Simulation summary

FrZnSbTe3 (space group Cmcm)
functional: r2SCAN+rVV10
mean atomic volume: 36.0 Å3/atom

Li2TlBi (space group Fm-3m, no. 225)
functional: r²SCAN
mean atomic volume: 22.9 Å3/atom

K6H5Cl (space group C2/m, no. 12)
functional: r²SCAN
mean atomic volume: 24.5 Å3/atom

Cu2AsO4 (space group P-1, no. 2)
functional: r²SCAN
mean atomic volume: 12.6 Å3/atom

NaRu2O4 (space group Pnma)
functional: r²SCAN
mean atomic volume: 10.6 Å3/atom

Zr2Ti2BiAs (space group I4mm, no. 107)
functional: r²SCAN
mean atomic volume: 19.7 Å3/atom

HfZr4N6 (space group Cmcm, no. 63)
functional: r²SCAN
mean atomic volume: 12.2 Å3/atom

La5In2Sb (space group I4/mcm, no. 140)
functional: r²SCAN
mean atomic volume: 32.8 Å3/atom

K2PbSeS (space group P21/m, no. 11)
functional: r2SCAN+rVV10
mean atomic volume: 35.4 Å3/atom

K2U2ZrS6 (space group C2/m, no. 12)
functional: r2SCAN+rVV10
mean atomic volume: 27.3 Å3/atom

CaPa2F11 (space group Ibam, no. 72)
functional: r²SCAN
mean atomic volume: 17.3 Å3/atom

Sr5Pd2Au2 (space group Cmce, no. 64)
functional: r²SCAN
mean atomic volume: 30.2 Å3/atom